Calculated properties

crystal; symmetry; theory; unit cell dimension a [Å]; lattice parameter c [Å]; calculated density [g/cm³]; average nearest-neighbor distance ⟨d_NN⟩ [Å]
strontium titanium tin oxide Sr₂TiSnO₆; P4/mmm, #123; PBE; 4.036; 8.034; 5.556; 2.147